Calculated properties

1. orthorhombic TiSi in Pnma, vacancy-assisted Al migration, on the Si site, paired with a V_Si, axes b < c < a: RPBE on r2SCAN geometries (remark: not checked against measurements; activation energies built on it missed their lab check) migration barrier (along [100]) 2.78 eV, upper bound on the migration barrier (in all three dimensions) 2.88 eV, top of the highest hop in which the guest moves (above the lowest guest-vacancy pair) 2.78 eV
2. KNbO3 perovskite, (110) epitaxial film at a biaxial misfit strain of 0%, R3m phase, pseudocubic axes chosen so that a ≤ b: PBEsol (remark: the same calculation in PBEsol on the r2SCAN+rVV10 structure missed its lab check; one mode may be slightly unstable) optical permittivity along a 5.51, optical permittivity along b 5.51, optical permittivity along c 5.52
3. rutile SnO2 in P42/mnm, Ga_{Sn}-Ga_{Sn} associate, charge -1, spin 1/2, about Cs symmetry, nucleus: Sn with 6 O at 2.06 to 2.08 Å, 4.68 Å from the atom with the most spin: HSE06 (remark: the isotropic part lacks core polarization) principal ¹¹⁹Sn hyperfine value (smallest in size) 17.8 MHz, principal ¹¹⁹Sn hyperfine value (middle in size) 17.9 MHz, principal ¹¹⁹Sn hyperfine value (largest in size) 19.4 MHz
4. the aqueous cleavage of the Sn-O bond of Sn(CH3)(OH)2-OSn(OH)2CH3 (a cluster model of a tin-oxo resist) by acetic acid, 3 further explicit waters, etchant at 1 mol/L, a path on which the metal first binds the new group: PBE0-D3(BJ)/SMD//B3LYP-D4 (remark: this method missed its lab check; the vibrations don't confirm a saddle; includes the metal's uptake of water; the metal may hold too few waters; forms with a further bridge, which can be much lower, were left out) Gibbs energy of the first transition state relative to the separated reactants (Sn-O forms and H transfer, 25 °C) -5.3 kJ/mol
5. CpH adsorbed on Al/Cu-terminated η2-CuAl(001) (axes b < c < a): rev-vdW-DF2 (remark: this method missed its lab check) adsorption energy (negative if bound) -1.64 eV, formation energy (against CH4(g) and H2(g)) 4.36 eV
6. near-interface oxygen vacancy in the a-Al2O3/SnO(001) stack, 2.7 Å into the amorphous Al2O3 from interface 1, total charge +1, reaction: H in the O vacancy → the vacancy + H on a nearby anion: HSE06+D3(BJ) (remark: one path at one site in one model; an end point may not be fully relaxed; not checked against measurements) forward barrier 2.21 eV
7. clean hexagonal La2O3(0001), ordered monolayer of the thiol C12H26S (R-SH → RS* + H*, R = dodecyl, H* on a surface anion), 4.99 molecules per square nanometre, with 2 in the computational cell: r2SCAN+rVV10 on rev-vdW-DF2 geometries (remark: not checked against measurements; includes a rearrangement of the surface) reaction energy per molecule (from the uncoated surface and the gas, negative if favourable) -1.87 eV
8. reaction Zn(C2H5)2(g) + 1/2 [CoCl2]2(g) → Co(s) + ZnCl2(g) + C2H4(g) + C2H6(g): RPBE//rev-vdW-DF2 (remark: this method missed its lab check, putting depositions too far uphill) electronic reaction energy -1.98 eV, reaction free energy with each gas at 1 bar (200 °C) -2.76 eV, reaction free energy with each gas at 1 bar (300 °C) -2.91 eV, reaction free energy with each gas at 1 bar (400 °C) -3.05 eV
9. one Ne atom on free-standing monolayer 1H-MoS2 with a vacancy of one Mo and three of its S neighbours (cut from the upper face): RPBE-D3(0) on r2SCAN+rVV10 geometries (remark: r2SCAN+rVV10 missed its lab check on the few such cases measured; the defect has reconstructed, with an atom moved to another site) adsorption energy (in its physisorption well on the upper side, negative if bound) -0.048 eV, adsorption energy (in its physisorption well on the way out below, negative if bound) -0.047 eV
10. Mo in Im-3m, cleavage through a sheet of Nb on Mo sites in the (100) plane, 2.52 Nb per nm² or 1 per 4 primitive cells of the plane, neutral cell, cut between atomic planes 1.58 Å apart: RPBE on rescaled r2SCAN geometries (remark: not checked against measurements; may be of another magnetic state) change in the rigid work of separation per Nb atom (from the pure crystal's) -0.15 eV, peak traction (in rigid separation, estimated at r2SCAN's peak opening) 36.6 GPa, relative change in the peak traction (from the pure crystal's, estimated at r2SCAN's peak opening) -1.5 %
11. non-crystalline In-Zn oxide of metal composition In:Zn = 1:2, O atom (neighbours Zn at 2.07 Å (which has 3 O), Zn at 2.07 Å (4 O), Zn at 2.11 Å (5 O), Zn at 2.13 Å (5 O), Zn at 2.32 Å (5 O); 2.67 Å from the defect) at an O vacancy (charge 0; the missing O was bonded to 4 Zn; nearest metals Zn at 1.4 Å, Zn at 1.6 Å, Zn at 1.7 Å, Zn at 2.3 Å and Zn at 3.1 Å): LAK with a full core hole on r2SCAN geometries (remark: such values missed their lab check; a learned potential made the glass) shift of the onset of the O K-edge absorption (relative to the same atom without the defect) -0.30 eV, shift of the centroid of the O K-edge absorption (relative to the same atom without the defect) 0.01 eV
12. gas-phase dissociative electron attachment e⁻ + LaCl2(OSiMe3) → LaCl2⁻ + OSiMe3: CCSD(T)//ωB97X-D3(BJ) (remark: not checked against measurements) thermochemical threshold energy at 0 K 4.42 eV